Calculated properties

Calculations on the band of the O-H stretch of weakly hydrogen-bonded OH bonded to Si (the lower in wavenumber of 2 such; 3 modes per cell) at the reacting site before the step O-H* + Hf(OiPr)4 → O-Hf(OiPr)3* + iPrOH on α-cristobalite SiO2(101) with 4.9 single silanols per nm² (1.6 nm² cell) with PBEsol yield a mean length of the bonds involved in the stretch of 0.985 angstrom.